DFT results

compound, symmetry, case, theory, remark, result
AlGaInP3(010) surface, Cm, 7.9 Å slab, WC, -, ionization potential (IP) 5.42 eV
Sn2SiGe3, P3m1, "neutral Sn-on-Si antisite (next to 4 Sn), 36-atom cell", DFT (PBEsol), -, mean radial displacement of the defect's first coordination shell (positive outward) 0.165 angstrom; largest displacement of a host atom 0.168 angstrom
HfPt2Se6, C2/m, -, DFT (PBE), doubtful: it includes the strain energy of another functional's geometry, formation energy from the elements -0.67 eV/atom
Cu4Ga3InO8, P2/m, "substitutional zinc on the copper site (Zn(Cu)) (site 1 of 2), 1 of 8 replaced", r²SCAN+D3(BJ), -, substitution energy E_sub 0.40 eV